According to r2SCAN+D3(BJ), 1T-HfSe2 (-1.2% biaxial strain in the (0001) plane) (remark: without LO-TO splitting) has an ω_max(Γ) of 228 cm^-1.
At the SevenNet-l3i5 (machine-learned potential) level, PtAg3 (Pm-3m) (at 4 GPa) (remark: without LO-TO splitting) shows an ω_max(Γ) of 176 cm^-1.